Computed values

PBEsol0 run on LiBa2CuO4 in P4/mmm finished: calculated energy gap = 2.71 eV
r2SCAN meta-GGA run on intermetallic HgSc₂Zr in P4/mmm finished: density of states within about 0.2 eV of the Fermi energy = 0.920 states/eV per atom, Fermi velocity averaged over the Fermi surface = 2.660 10⁵ m/s
vdW-DF2 run on Cu₅Ge (copper germanide) in C2/m finished: E_f = 0.09 eV per atom
HLE17 run on Sr3Cr2C8 in R-3m (remark: doubtful: the average over energy may be far from the value at the Fermi level itself, and can even change the other way) finished: density of states within about 0.4 eV of the Fermi energy = 0.576 states/eV per atom
HSE06 hybrid DFT run on PbMnWO6 in P312, on the lattice of BaMnWO6 finished: net magnetization = 0.33 Bohr magnetons per atom
DFT-LDA run on Sr₂HfNiO₆ (strontium hafnium nickel oxide) in P4/mmm, -2.25% equibiaxial strain in (110) finished: net magnetization = 0.01 Bohr magnetons per atom
optB88-vdW run on TlMgBiI₆ (thallium magnesium bismuth iodide) in P312 finished: Voigt–Reuss–Hill shear modulus = 5.09 GPa, VRH-averaged elastic modulus E = 14.19 GPa, stiffness matrix element C11 = 33.63 GPa, stiffness matrix element C12 = 21.96 GPa, stiffness matrix element C13 = 16.65 GPa
r2SCAN+D3(BJ) run on AlGa3Te3Se in Cm finished: directionally averaged hole effective mass (harmonic mean) = 0.297 m₀